rev-vdW-DF2//r2SCAN+rVV10 predicts that the reaction SiCl4 → SiCl3* + Cl* (dissociative adsorption) on clean Mo(110) (periodic surface cell, 1.12 nm²) (remark: not checked against measurements; other bonds change too) has a product energy referenced to the separated reactants of -5.60 eV.
ωB97M-V//r2SCAN+rVV10 gives the etch step (*N)SiF3 + NH3(g) → *NH + SiF3(NH2)(g) (NH3 breaking the last Si-N back bond; once the site has reacted with 2 HF) on β-Si3N4(0001) surface with 6.0 NH2 and 6.0 NH groups per nm² (1.50 nm^2 surface supercell) (remark: not checked against measurements; the by-product is still bonded) a ΔE from separated reactants to adsorbed products, prior to desorption of -0.14 eV and an energy to desorb the gaseous product of 0.39 eV.
rev-vdW-DF2 predicts that the reaction CH2CHCHCH2* + O* → CH2CHCCH2* + OH* on Rh(211) (remark: not checked against measurements) has an energy of reaction with all species adsorbed separately of 0.36 eV.
HSE06-D3(BJ)//r2SCAN+rVV10 predicts that the reaction SiCl3* + H* → SiCl2* + HCl(g) (elimination from an adsorbed fragment; the group's Cl leaves with the other site's H, and its Si atom bonds to that site) at two bonded surface atoms (Si-SiCl3 and Si-H) on Si(110) (rest of the surface covered with H) (slab area 1.25 nm² per cell) (remark: not checked against measurements) has a reaction energy ΔE with the products at infinite separation of 2.48 eV, a reaction energy (to the adsorbed products, before desorption) of 2.28 eV and an energy of desorption of the volatile reaction product of 0.20 eV.
r2SCAN+rVV10//rev-vdW-DF2 predicts that the reaction H2* → 2 H* on Ru(0001) precovered with 1.3 (EtCp) per nm² (1.59 nm² cell) (remark: not checked against measurements; an adsorbed state may be short-lived) has an energy of reaction with all species adsorbed separately of -0.76 eV.
r2SCAN+rVV10 predicts that the reaction MoO2Cl2 → MoO2Cl2* (between the inhibitors) at a full inhibitor layer of butylamine (bound by BuNH2 → C4H10N* + ½ H2; 5.6 per nm²) on TiN(100) (clean surface) (simulation cell cross-section 1.78 nm²) (remark: not checked against measurements) has a reaction energy to the adsorbed products, relative to the separated reactants of -3.09 eV.
r2SCAN+rVV10 gives the etch step *WO2 + *F → WO2F(g) (the W is an adatom, and takes F from the terrace) on W(110) with a terrace F density of 8.0 per nm² (1.13 nm^2 surface supercell) (remark: not checked against measurements) a ΔE_rxn (to adsorbed products) of 0.00 eV and a ΔE_rxn with the product adsorbed in its lowest-energy form found of -0.29 eV.
r2SCAN+rVV10 gives the reaction Hf-O + HCl → Hf-Cl + H-O of one molecule with one Hf-O bond in HfSiO4 with an amorphous structure (lowest of all such bonds tested) (remark: this method missed its lab check on reaction energies; a learned potential made the glass; the search is unsure in glasses with a metal; the attacked bond doesn't fully break) a ΔrE relative to the infinitely separated molecule and glass, negative if exoergic of -1.46 eV.
PBE0-D3(BJ) on r2SCAN+rVV10 geometries predicts that the reaction Al-O + NH3 → Al-NH2 + H-O of one molecule with one Al-O bond in Al2O3 with an amorphous structure (single typical site: bond length 1.82 Å, Al under attack with 5 O neighbors, departing O with 3 Al neighbors and angles to the bond of 118° and 132°) (remark: the same calculation in r2SCAN+rVV10 missed its lab check on reaction energies; a learned potential made the glass; other bonds change too; the search is unsure in glasses with a metal; the attacked bond doesn't fully break) has a ΔrE relative to the infinitely separated molecule and glass, negative if exoergic of 1.54 eV.
RPBE//rev-vdW-DF2 predicts that C2H6(ads) → C2H5(ads) + H(ads) on Si-terminated C54-phase TiSi2(111) (remark: not checked against measurements) has an energy of reaction with all species adsorbed separately of 0.47 eV.
PBE0-D3(BJ) on r2SCAN+rVV10 geometries predicts that the reaction Si-F + HF → Si-F + HF of one molecule with one Si-F bond in fluorosilicate glass (SiOF) with 7% F (modelled as Si36F8O68) (lowest found in a search over such bonds) (remark: the same calculation in r2SCAN+rVV10 missed its lab check on reaction energies; the glass is a bond-switching model; an exchange, so it measures only a rearrangement of the glass) has a ΔE_rxn (vs. free molecule + empty glass, by-product removed to the gas phase, negative = favourable) of 0.00 eV.
ωB97M-V//r2SCAN+rVV10 predicts that the reaction SnH3* → SnH* + H2(g) (elimination from an adsorbed fragment; the group's H leaves with one of its own H atoms) at two bonded surface atoms (Ge-SnH3 and Ge-H) on Ge(110) surface with its remaining dangling bonds terminated by H (periodic surface cell, 1.36 nm²) (remark: not checked against measurements; the surface rearranged as it relaxed) has a reaction energy with products at infinite separation of 0.71 eV, a reaction energy with products still adsorbed of 0.59 eV and a desorption energy of the volatile product of 0.12 eV.
RPBE//rev-vdW-DF2 gives the reaction Si(CH3)(OC(CH3)(CHC(CH3)(O)))* → SiOC(CH3)(CHC(CH3)(O))* + CH3* on Ni(111) (remark: not checked against measurements) an energy of reaction with all species adsorbed separately of 0.85 eV.
ωB97M-V//r2SCAN+rVV10 predicts that the reaction SiH2(g) → SiH2* (addition to dangling bonds; the Si atom bridges the two sites) at the two atoms of one dimer (bare Ge and bare Ge) on otherwise H-covered Si(001)-2×1 (2.36 nm² cell) (remark: not checked against measurements; a structure isn't fully relaxed; other bonds change too; the product isn't quite the equation's) has a product energy referenced to the separated reactants of -2.39 eV.
RPBE//rev-vdW-DF2 predicts that the reaction SiHF3* → SiHF2* + F* on Ni/Si-terminated NiSi(010) (axes b < a < c) (remark: not checked against measurements) has an energy of reaction with all species adsorbed separately of -0.54 eV.
r2SCAN+rVV10 gives the reaction Ru(acac)2(CO)2 → Ru(acac)2(CO)* + CO (Ru(acac)2(CO)2 = bis(acetylacetonato)dicarbonylruthenium) at a full inhibitor layer of (dimethylamino)trimethylsilane (bound by SiMe3(NMe2) + H* → SiC3H9* + C2H7N; 2.8 per nm²) on a-SiO2 (4.1 OH/nm²) (simulation cell cross-section 1.45 nm²) (remark: not checked against measurements; one patch of a glass that a learned potential made; the slab has a lower form) a reaction energy to the adsorbed products, relative to the separated reactants of 1.98 eV.
r2SCAN+rVV10//rev-vdW-DF2 gives the reaction Cu(dmap)* → Cu(CH3N(CH3)CH2C(CH3)O)* + H* on Al-terminated θ-CuAl2(001) (dmap: 1-dimethylamino-2-propoxide) (remark: this method puts whole depositions too far uphill) an energy of reaction with all species adsorbed separately of 0.69 eV.
r2SCAN+rVV10//rev-vdW-DF2 predicts that the reaction Co(tmeda)* → Co* + tmeda* on Si-terminated CoSi2(111) precovered with 2.7 Co per nm² (1.12 nm² cell, tmeda: tetramethylethylenediamine) (remark: this method puts whole depositions too far uphill; may include the slab's own magnetism) has an energy of reaction with all species adsorbed separately of 0.02 eV.
RPBE//rev-vdW-DF2 predicts that the surface dissociation step SiH2F* + * → SiH2* + F* on Si/Ti-terminated Ti5Si3(0001) (remark: not checked against measurements; the program warned about an electronic state; its magnetic state may differ from rev-vdW-DF2's) has an energy of reaction with all species adsorbed separately of -0.46 eV.
rev-vdW-DF2 predicts that the reaction Ir(C2H4)2(Cp)* → Ir(cyclo[CCHCHCHCH])(C2H4)2* + H* on Ir(211) (remark: this method puts whole depositions too far uphill) has an energy of reaction with all species adsorbed separately of -1.98 eV.
r2SCAN+rVV10//rev-vdW-DF2 gives the surface dissociation step OSiO* + * → SiO* + O* on Al/Rh-terminated RhAl(110) (remark: not checked against measurements) an energy of reaction with all species adsorbed separately of 0.42 eV.
RPBE//r2SCAN+rVV10 gives the reaction Et2S → C4H9S* + H* (by C-H scission; Et2S = diethyl sulfide) on bare Cu(111) (0.88 nm² cell) (remark: not checked against measurements) a reaction energy with the products still adsorbed and the surface annealed, referenced to the separated reactants of 1.09 eV.
RPBE//r2SCAN+rVV10 predicts that the etch step (*NH)2(*O)Si(OH) + HF(g) → (*NH)2(*O)SiF + H2O(g) (HF replacing OH) on amorphous Si2N2O with 1.7 NH2, 3.4 OH and 3.4 NH per nm² (at the Si that starts bonded to O at 1.62, O at 1.66, N at 1.70 and N at 1.73 Å, whose 1.62 Å bond breaks, 1.18 nm² cell) (remark: not checked against measurements; its edge-sharing tetrahedra may be unusually reactive; one patch of a glass that a learned potential made; one site of one small amorphous model; the surface is metastable, as it has a lower form) has a reaction energy ΔEr (free reactants → free products) of -0.38 eV, a reaction energy before product desorption (relative to isolated reactants) of -0.49 eV and an E_des of the gaseous product of 0.11 eV.
rev-vdW-DF2 gives the elementary step Si3H8(ads) + F(ads) → SiH3SiH2SiH2(ads) + HF(ads) on the Si-terminated (10-12) surface of TaSi2 (remark: not checked against measurements) an energy of reaction with all species adsorbed separately of 0.34 eV.